Calculated properties

When Br6Fe2I2Na in P-1 is calculated with r2SCAN+U+rVV10, the electron density of states mass is 3.9 m_e, the effective density of conduction states at 300 K is 2e+20 per cm³, the distance to the next conduction band of its spin is 0.94 eV, the hole mass is 4.5 m_e, the hole density of states mass is 5.9 m_e and the effective density of valence states at 300 K is 3.6e+20 per cm³.

We ran r2SCAN+U on the barium strontium cobalt oxide BaSr2CoO5 in I4/mcm and found that its electron density of states mass is 8.6 m_e, its effective density of conduction states at 300 K is 6.4e+20 per cm³, its distance to the next conduction band of its spin is 0.00 eV, its hole mass is 1.4 m_e, its hole density of states mass is 5.0 m_e and its effective density of valence states at 300 K is 2.8e+20 per cm³.

We ran r2SCAN+rVV10 on C12H12F6N4Si in P-1 and found that its electron density of states mass is 3.3 m_e, its effective density of conduction states at 300 K is 1.5e+20 per cm³, its distance to the next conduction band is 0.69 eV, its hole mass is 7.7 m_e, its hole density of states mass is 10 m_e and its effective density of valence states at 300 K is 8.1e+20 per cm³.

We ran r2SCAN+rVV10 on C10H9NO5S in P-1 and found that its electron density of states mass is 6.6 m_e, its effective density of conduction states at 300 K is 4.3e+20 per cm³, its distance to the next conduction band is 0.04 eV, its hole mass is 22 m_e, its hole density of states mass is 16 m_e and its effective density of valence states at 300 K is 1.6e+21 per cm³.

We ran r²SCAN on the sodium copper platinum oxide NaCuPtO4 in Imma and found that its electron density of states mass is 6.5 m_e, its effective density of conduction states at 300 K is 4.2e+20 per cm³, its distance to the next conduction band of its spin is 0.07 eV, its hole mass is 1.8 m_e, its hole density of states mass is 2.2 m_e and its effective density of valence states at 300 K is 8.2e+19 per cm³.

We ran r2SCAN+rVV10 on SrLaAgS3 in Cmcm and found that its electron density of states mass is 1.1 m_e, its effective density of conduction states at 300 K is 2.7e+19 per cm³, its distance to the next conduction band is 0.19 eV, its hole mass is 1.5 m_e, its hole density of states mass is 1.9 m_e and its effective density of valence states at 300 K is 6.7e+19 per cm³.

We ran r²SCAN on the potassium uranium tantalum oxide KUTaO6 in Imma and found that its electron density of states mass is 23 m_e, its effective density of conduction states at 300 K is 2.8e+21 per cm³, its distance to the next conduction band is 0.00 eV, its hole mass is 2.4 m_e, its hole density of states mass is 5.4 m_e and its effective density of valence states at 300 K is 3.1e+20 per cm³.

When C7H3F3O2 in P21/c is calculated with r2SCAN+rVV10, the electron density of states mass is 5.6 m_e, the effective density of conduction states at 300 K is 3.4e+20 per cm³, the distance to the next conduction band is 0.00 eV, the hole mass is 5.2 m_e, the hole density of states mass is 6.4 m_e and the effective density of valence states at 300 K is 4.1e+20 per cm³.

We ran r2SCAN+rVV10 on C10H10Cl2N2S2Zn in C2/c and found that its electron density of states mass is 6.1 m_e, its effective density of conduction states at 300 K is 3.8e+20 per cm³, its distance to the next conduction band is 0.00 eV, its hole mass is 4.5 m_e, its hole density of states mass is 7.0 m_e and its effective density of valence states at 300 K is 4.6e+20 per cm³.

When C16H14BN6Tl in P21 is calculated with r2SCAN+rVV10, the electron density of states mass is 6.6 m_e, the effective density of conduction states at 300 K is 4.3e+20 per cm³, the distance to the next conduction band is 0.00 eV, the hole mass is 14 m_e, the hole density of states mass is 13 m_e and the effective density of valence states at 300 K is 1.1e+21 per cm³.

We ran r²SCAN on Cs2H5N in Cm and found that its electron density of states mass is 2.2 m_e, its effective density of conduction states at 300 K is 8e+19 per cm³, its distance to the next conduction band is 0.51 eV, its hole mass is 1.6 m_e, its hole density of states mass is 1.7 m_e and its effective density of valence states at 300 K is 5.5e+19 per cm³.

When Br3Ce4ClO4 in Amm2 is calculated with r2SCAN+rVV10, the electron density of states mass is 1.2 m_e, the effective density of conduction states at 300 K is 3.3e+19 per cm³, the distance to the next conduction band of its spin is 0.09 eV, the distance to the conduction bottom of the other spin is 0.53 eV, the hole mass is 26 m_e and the hole density of states mass is 10 m_e.

When the indium selenide In7Se10 in R32 is calculated with r2SCAN+rVV10, the electron density of states mass is 0.21 m_e, the effective density of conduction states at 300 K is 2.4e+18 per cm³, the distance to the next conduction band is 0.80 eV, the hole mass is 4.3 m_e, the hole density of states mass is 6.9 m_e and the effective density of valence states at 300 K is 4.5e+20 per cm³.

We ran r2SCAN+U+rVV10 on the rubidium bismuth manganese chloride RbBiMnCl6 in P-31c and found that its electron density of states mass is 1.1 m_e, its effective density of conduction states at 300 K is 3e+19 per cm³, its distance to the next conduction band of its spin is 0.00 eV, its distance to the conduction bottom of the other spin is 0.07 eV, its hole mass is 19 m_e and its hole density of states mass is 11 m_e.

We ran r²SCAN on MgMoO6Sr2 double perovskite in P21/c and found that its electron density of states mass is 2.5 m_e, its effective density of conduction states at 300 K is 1e+20 per cm³, its distance to the next conduction band is 0.00 eV, its hole mass is 2.5 m_e, its hole density of states mass is 6.9 m_e and its effective density of valence states at 300 K is 4.6e+20 per cm³.

When B8O in C2/m is calculated with r²SCAN, the electron density of states mass is 1.9 m_e, the effective density of conduction states at 300 K is 6.4e+19 per cm³, the distance to the next conduction band is 0.16 eV, the hole mass is 0.57 m_e, the hole density of states mass is 0.82 m_e and the effective density of valence states at 300 K is 1.9e+19 per cm³.

We ran r2SCAN+U on the lithium thallium cobalt fluoride LiTlCoF6 in P42nm and found that its electron density of states mass is 0.66 m_e, its effective density of conduction states at 300 K is 1.3e+19 per cm³, its distance to the next conduction band of its spin is 0.86 eV, its hole density of states mass is 29 m_e, its effective density of valence states at 300 K is 3.8e+21 per cm³ and its distance to the next valence band of its spin is 0.00 eV.

When AcInO3 in Pnma is calculated with r²SCAN, the electron density of states mass is 0.36 m_e, the effective density of conduction states at 300 K is 5.3e+18 per cm³, the distance to the next conduction band is 2.44 eV, the hole mass is 1.4 m_e, the hole density of states mass is 2.4 m_e and the effective density of valence states at 300 K is 9.3e+19 per cm³.

When zinc-blende AgI is calculated with r2SCAN+rVV10, the electron density of states mass is 0.20 m_e, the effective density of conduction states at 300 K is 2.3e+18 per cm³, the distance to the next conduction band is 4.35 eV, the hole mass is 0.81 m_e, the hole density of states mass is 2.1 m_e and the effective density of valence states at 300 K is 7.8e+19 per cm³.

When the potassium bismuth plutonium telluride K3BiPu2Te6 in C2/m is calculated with r2SCAN+rVV10, the electron density of states mass is 9.8 m_e, the effective density of conduction states at 300 K is 7.7e+20 per cm³, the distance to the next conduction band of its spin is 0.02 eV, the hole mass is 4.1 m_e, the hole density of states mass is 4.4 m_e and the effective density of valence states at 300 K is 2.3e+20 per cm³.

When CrMgO10Si4 in P4/ncc is calculated with r2SCAN+U, the electron density of states mass is 0.63 m_e, the effective density of conduction states at 300 K is 1.3e+19 per cm³, the distance to the next conduction band of its spin is 0.23 eV and the distance to the next valence band of its spin is 0.00 eV.

When CsH2NO3S in Pnma is calculated with r²SCAN, the electron density of states mass is 0.52 m_e, the effective density of conduction states at 300 K is 9.4e+18 per cm³, the distance to the next conduction band is 1.20 eV, the hole mass is 39 m_e, the hole density of states mass is 29 m_e and the effective density of valence states at 300 K is 3.8e+21 per cm³.

When the rubidium erbium thulium selenide Rb2ErTmSe4 in P2/m is calculated with r2SCAN+rVV10, the electron density of states mass is 1.2 m_e, the effective density of conduction states at 300 K is 3.5e+19 per cm³, the distance to the next conduction band is 0.00 eV, the hole mass is 0.69 m_e, the hole density of states mass is 1.4 m_e and the effective density of valence states at 300 K is 4.2e+19 per cm³.

When wurtzite MgTe in P63mc is calculated with r2SCAN+rVV10, the electron density of states mass is 0.19 m_e, the effective density of conduction states at 300 K is 2.2e+18 per cm³, the distance to the next conduction band is 0.35 eV, the hole mass is 1.5 m_e, the hole density of states mass is 2.9 m_e and the effective density of valence states at 300 K is 1.2e+20 per cm³.

We ran r2SCAN+rVV10 on Cs2US2Br4 in C2/m and found that its electron density of states mass is 33 m_e, its effective density of conduction states at 300 K is 4.8e+21 per cm³, its distance to the next conduction band is 0.04 eV, its hole mass is 6.1 m_e, its hole density of states mass is 13 m_e and its effective density of valence states at 300 K is 1.2e+21 per cm³.

When LaTaN3 in C2/m is calculated with r²SCAN, the electron density of states mass is 2.9 m_e, the effective density of conduction states at 300 K is 1.2e+20 per cm³, the distance to the next conduction band is 0.00 eV, the hole mass is 1.0 m_e, the hole density of states mass is 2.6 m_e and the effective density of valence states at 300 K is 1.1e+20 per cm³.

We ran r²SCAN on the yttrium scandium indium oxide YScIn2O6 in R3 and found that its electron density of states mass is 0.40 m_e, its effective density of conduction states at 300 K is 6.3e+18 per cm³, its distance to the next conduction band is 2.26 eV, its hole mass is 3.3 m_e, its hole density of states mass is 14 m_e and its effective density of valence states at 300 K is 1.3e+21 per cm³.

When CaGeO3 in I41/a is calculated with r²SCAN, the electron density of states mass is 0.42 m_e, the effective density of conduction states at 300 K is 6.8e+18 per cm³, the distance to the next conduction band is 1.55 eV, the hole mass is 7.8 m_e, the hole density of states mass is 8.4 m_e and the effective density of valence states at 300 K is 6.1e+20 per cm³.

When the calcium bismuth oxide CaBi4O9 in P2/c is calculated with r²SCAN, the electron density of states mass is 1.7 m_e, the effective density of conduction states at 300 K is 5.4e+19 per cm³, the distance to the next conduction band is 0.07 eV, the hole mass is 2.7 m_e, the hole density of states mass is 3.2 m_e and the effective density of valence states at 300 K is 1.4e+20 per cm³.

When Rb3N2F9 in P321 is calculated with r2SCAN+rVV10, the electron density of states mass is 2.5 m_e, the effective density of conduction states at 300 K is 1e+20 per cm³, the distance to the next conduction band is 0.32 eV and the distance to the next valence band is 0.00 eV.

When the lanthanum tungsten oxide La2W3O12 in C2/c is calculated with r²SCAN, the electron density of states mass is 2.2 m_e, the effective density of conduction states at 300 K is 8.2e+19 per cm³, the distance to the next conduction band is 0.12 eV, the hole mass is 5.5 m_e, the hole density of states mass is 8.8 m_e and the effective density of valence states at 300 K is 6.6e+20 per cm³.

When the sodium tungsten nitride Na6WN4 in P63mc is calculated with r²SCAN, the electron density of states mass is 2.6 m_e, the effective density of conduction states at 300 K is 1e+20 per cm³, the distance to the next conduction band is 1.49 eV, the hole mass is 6.8 m_e, the hole density of states mass is 11 m_e and the effective density of valence states at 300 K is 8.8e+20 per cm³.